Calculated properties

Crystal; Space group; System; Theory; Remark; Result
GaAlAs2 in the P-4m2 structure with 6.25% substitution of Al by Zn (6.8×10²⁰ cm⁻³); -; neutral dopants arranged periodically in an ordered alloy, fixed undoped r2SCAN cell, without spin-orbit interaction; HSE06 on r2SCAN geometries; not checked against measurements; "valence band maximum minus Fermi energy for the pristine crystal with an equal number of holes in the rigid-band picture 0.188 eV; DOS(EF) of the pristine host under equivalent rigid-band hole doping 5.7e+21 per eV per cm³"
amorphous phase of In-Ga-Zn-O with 5:1:6 cation stoichiometry; -; "O atom (bonded to 2 In and 1 Zn; 3.68 Å from the defect) at an O vacancy holding one H (charge +1; as H on metal; the missing O was bonded to 3 In and 1 Zn; nearest metals Zn at 2.0 Å, In at 2.3 Å, In at 2.4 Å, In at 2.8 Å and In at 2.8 Å)"; DFT (r2SCAN); "such values missed their lab check; a learned potential made the glass"; "C_Q (e²qQ/h) of ¹⁷O 5.49 MHz; electric-field-gradient (EFG) asymmetry η 0.30"
ordered Hf0.5Zr0.5O2; Pc; Zn(Hf), polar orthorhombic phase, Hf and Zr in alternate (001) planes, charge -1, spin 1/2, about C1 symmetry, nucleus: Zr with 7 O at 2.01 to 2.28 Å, 2.28 Å from the atom with the most spin; DD-PBE0 on HSE06 geometries; "this charge is never the stable one; the isotropic part lacks core polarization"; ⁹¹Zr anisotropic hyperfine coupling constant b (A∥ = a + 2b) 0.22 MHz
an O vacancy near the interface of amorphous SiO2 on β-Ga2O3(-201); -; 1.5 Å into the amorphous SiO2 from interface 1, total charge +1, reaction: among the atoms of Si-H-Si, a step that breaks Ga-O, O-Si and Si-H and forms Ga-O, Ga-O and O-H; HISS; "one path at one site in one model; may include a change elsewhere in the stack; not checked against measurements"; EFS − EIS 1.66 eV
non-crystalline SiO2 layer over a non-crystalline InGaZnO4 underlayer; -; "added F atom (bonded to 1 Si at 1.61 Å; 0.4 Å into the amorphous InGaZnO4 from the interface) at an O vacancy with added H and F (charge +2; 0.3 Å into the amorphous InGaZnO4 from the interface) in a stack"; HSE06 ΔSCF; "atoms' shifts narrowly missed their lab check; one small model of the interface; includes a wider rearrangement of the stack"; F 1s BE vs. amorphous InGaZnO4 VBM (calibrated to one measured line) 684.39 eV
bare monoclinic-phase ZrO2 (-111) substrate; -; "N atom (bonded to 2 C and Si, and to Zr of the surface; one of 2 alike) of intact adsorbed SiH(NMe2)3, adsorbate coverage of 0.75 per nm²"; HSE06 ΔSCF on r2SCAN+rVV10 geometries; not checked against measurements; ΔEB(N 1s) relative to gas-phase 3DMAS (N bound to 2 C and Si) -0.80 eV
Be/Si co-substituted wurtzite AlN with cation-site fractions of 8.33% Be and 8.33% Si; -; fully relaxed, one Al40Be4Si4N48 SQS, uniform switching through the layered hexagonal (P6_3/mmc) structure; DFT (PBEsol); not checked against measurements; "switching barrier Eb 206.2 meV per formula unit; E_reversed − E_initial (dopants fixed in place) -2.0 meV per formula unit; spontaneous polarization Ps (half the switched charge along c) 136.7 μC cm⁻²"
rutile GeO2; P42/mnm; S–vacancy pair moving on the O sublattice, path: the lowest for long-range travel within one plane, charge +2; DFT (r2SCAN); "a rival form or path lies close; not checked against measurements"; "migration barrier at a hydrostatic volumetric strain of -1.5% 2.243 eV; migration barrier at a hydrostatic volumetric strain of +1.5% 2.117 eV; Em at -2% biaxial (001) in-plane strain 2.247 eV; Em at +2% biaxial (001) in-plane strain 2.075 eV; activation energy for migration in the most favorable orientation, uniaxially stressed along [100] to -1% strain 2.191 eV; activation energy for migration in the most favorable orientation, uniaxially stressed along [100] to +1% strain 2.168 eV"
monoclinic HfO2; P21/c; Sn on Hf's site next to Sn on Hf's site, charge +1, spin 1/2, about C1 symmetry, nucleus: Hf with 7 O at 2.04 to 2.24 Å, 2.24 Å from the atom with the most spin; DD-PBE0 on HSE06 geometries; -; Voronoi spin population of the atom -0.012 electrons
diamond(111), with one H on each top C atom; -; etch step (*C)3CH + CF3(g) → (*C)3C• + CHF3(g) (CF3• taking H), 0.88 nm² cell; r2SCAN+rVV10; -; "difference in outward supercell dipole between the transition state and the starting surface (TS minus surface) -0.32 e Å; outward surface dipole change per cell from before to after the step, with any gas-phase product removed -0.06 e Å"
a-InGaZnO4 (cooling rate 270 K/ps); -; "nearest metal to an H on metal at an O vacancy holding one H (charge -1; with two electrons trapped on metals)"; HSE06 ΔSCF on r2SCAN geometries; "not checked against measurements; a learned potential made the glass; most sites may ionize in a larger cell; some sites aren't minima in HSE06; some sites include a lasting rearrangement of the glass; most sites are probably less stable than at charge +1"; 1-standard-deviation spread of the Ga 2p XPS chemical shift over the 14 sites at which that atom is gallium 0.24 eV
Si42C10O64 model of amorphous silicon oxycarbide containing 9 at.% carbon and no hydrogen; -; reaction Si-C + HCl → Si-Cl + H-C of one molecule with one Si-C bond, for one 1.88 Å bond taken because it yields a low product, the attacked Si being bonded to 3 O and 1 C and the leaving C to 4 Si, with angles of 108°, 110° and 128° to that bond; transition-state theory on r2SCAN+rVV10; "not checked against measurements; the glass is a bond-switching model; other bonds change too; the highest of 2 saddles; no tunnelling or back reaction"; "lg A at 25 °C (prefactor A in s⁻¹, incl. ZPVE contribution) 12.5; log10(k/s⁻¹) at 400 °C, with the molecule already next to the bond -12.6; common logarithm of the rate per bond in s⁻¹ at sorption equilibrium with 1 bar of gas at 400 °C -15.9; lg A at 400 °C (prefactor A in s⁻¹, incl. ZPVE contribution) 11.8; log10(k/s⁻¹) at 900 °C, with the molecule already next to the bond -2.4; common logarithm of the rate per bond in s⁻¹ at sorption equilibrium with 1 bar of gas at 900 °C -6.7"
isolated Co adatom on Ag(110); -; -; r2SCAN+rVV10; the adatom is metastable, as it's lower once it enters or rearranges the surface; energy change for site exchange with a surface atom -0.059 eV
a Ge vacancy near the interface of GeO2 on Ge(001); -; 2.1 Å into the Ge from interface 1, at a site bonded to 4 Ge; hybrid DFT (HSE06); "one site in one model; one charge is only metastable; the defect moves or rebonds away from this site; includes a wider rearrangement of the stack; not converged with the cell's size; this method missed its lab check"; "trap energy ET − EV for the -2/-3 transition, referenced to the Ge valence band 1.60 eV; thermodynamic transition level (-2/-3), energy below the conduction band minimum of Ge -0.94 eV; (-2/-3) charge transition level above the VBM of amorphous GeO2 5.15 eV; CTL (-2/-3) depth below the a-GeO2 CBM 0.04 eV"
Sn substituting for Ru in amorphous Ru50Zr50; -; site-averaged; PBEsol on r2SCAN geometries; "not checked against measurements; a learned potential made the glass; sites were chosen for an easy hop of the host's atom"; Em into a neighbouring V_Ru 0.89 eV
bare anatase TiO2(101); -; "surface O atom (bonded to 2 Ti, and to Ti of the adsorbate; level with the adsorbate-free surface's top heavy atom; one of 2 alike) beside intact adsorbed TiCl4, coverage 0.86 per nm²"; PBEsol ΔSCF on r2SCAN+rVV10 geometries; its lab check passed, but had no case like this; "O 1s binding energy (referenced to the vacuum level of the adsorbate-free surface, calibrated to one measured line) 535.83 eV; O 1s relative binding energy (substrate line set to zero) 0.16 eV"
α-GeSe; Pnma; Au(Ge); DD-RSH-CAM; this charge state isn't settled; "shortest Au–Se bond length, q = +1 2.54 Å; off-center displacement of Au (charge state +1) 1.31 Å"
bare Cu(111); -; Mo atom (bonded to 4 N) of intact adsorbed Mo(NtBu)2(NMe2)2, coverage 0.67 per nm²; PBEsol ΔSCF on r2SCAN+rVV10 geometries; "not checked against measurements; less sure for a transition metal in a compound"; core-level Mo 3d5/2 binding-energy shift (relative to Mo bonded to 4 N in gaseous Mo(NtBu)2(NMe2)2, after adding the adsorbate-free surface's work function) -0.31 eV
barium-doped HfO2 in the polar Pca2_1 phase, Ba on 6.25% of cation sites with compensating V_O on 3.12% of O sites; -; film orientation (111), biaxial strain +2%, alloy model: one Hf30Ba2O62 SQS, domain state: single, tensor axes: 1 = long axis, 3 = P direction from the fluorite reference; r2SCAN+rVV10; "not checked against measurements; functionals disagree widely"; piezoelectric constant e33 -1.30 C/m2
fluorine ad-atom on a single freestanding sheet of 2H-phase WTe2; -; -; r2SCAN+rVV10 + spin-orbit coupling; such values missed their lab check; "(+1/-1) charge transition level above the VBM 0.06 eV; (+1/-1) charge transition level below the CBM 0.80 eV; CTL (+1/-1) w.r.t. vacuum -4.53 eV"
reaction Cu(cod)* → Cu(cyclo[CH2CH2CHCHCH2CHCHCH])* + H* on Al/Cu-terminated η2-CuAl(001) (axes b < c < a); -; cod: 1,5-cyclooctadiene; harmonic transition-state theory on r2SCAN+rVV10//rev-vdW-DF2; "the same calculation in rev-vdW-DF2 missed its lab check on barriers; the barrier may be too low, as DFT didn't follow the whole path"; "log10 k_fwd (s⁻¹) at 200 °C 1.2; log10 k_fwd (s⁻¹) at 300 °C 3.3; log10 k_fwd (s⁻¹) at 400 °C 4.8; log10 of the reverse rate coefficient in s⁻¹ per surface site at 300 °C, for unit coverages of the reacting species 6.9"
the reaction CH3CH2I* → C2H5* + I* on Ru(0001) precovered with 3.1 Me-amd per nm²; -; 1.59 nm² cell, Me-amd: N,N'-dimethylacetamidinate; RPBE//rev-vdW-DF2; the reactant is unbound in this method, so this means little; reaction barrier measured from the adsorbed reactant 0.41 eV
transfer of SiH from adsorbed cyclo[CH(SiH)CHCHCHCH] to the Si-terminated HfSi(210) surface (axes b < c < a) to leave adsorbed cyclopentadienyl; -; -; RPBE//rev-vdW-DF2; -; reaction barrier measured from the adsorbed reactant 0.61 eV
cubic Y2O3; Ia-3; O(i), charge +2, C1 symmetry, local vibrational mode: the 2nd highest of 2, an asymmetric O-O-O stretch; RPBE at r2SCAN's lattice; its lab check passed, but had no case like this; ω_harm 603 cm^-1